Calculations on an O atom (neighbours Ga at 1.82 Å (which has 4 O), Zn at 2.01 Å (4 O), Zn at 2.01 Å (4 O), Zn at 2.09 Å (4 O)) in InGaZnO4 (amorphous, low density, 5.24 g/cm³) (sample 4, generated by quenching, no defect introduced, smeared by 1 eV, energy axis anchored to the peak position measured for ZnO) with r2SCAN with half a core hole (remark: such values missed their lab check; a learned potential made the glass) yield an oxygen K-edge photoabsorption onset (defined by σ reaching 0.25 Mb) of 532.42 eV, a centre of gravity of the oxygen K-edge X-ray absorption spectrum over 528–548 eV of 538.97 eV and an O K-edge XAS peak position (only peak) of 536.7 eV.
Calculations on the reaction B(CH3)3(g) → B(CH3)2* + CH3* (dissociative adsorption) at two neighbouring rebonded atoms at a step's foot (bare Si and bare Si) on stepped Si(001)-(2×1) with rebonded SB steps, H-terminated except at the reaction site (4.73 nm² slab cell) with ωB97M-V//r2SCAN+rVV10 (remark: not checked against measurements) yield a precursor-state adsorption energy before reaction (negative = bound) of -0.73 eV and a product energy referenced to the separated reactants of -2.69 eV.
With optB88-vdW//rev-vdW-DF2, we obtain for the decomposition step of surface-bound cyclic CH2CH2CH2CH2CH2CH2CH2CH to cyclic CH2CH2CH2CH2CH2CH2CHCH plus adsorbed H on Ir(111) (remark: not checked against measurements) a reaction energy with each species adsorbed separately of -0.37 eV.
Calculations on the surface reaction Ru(CH3)Cl3* + H* ⟶ RuCl3* + CH4* on the Ru(0001) slab with rev-vdW-DF2 (remark: this method puts whole depositions too far uphill) yield a reaction energy with each species adsorbed separately of 0.57 eV.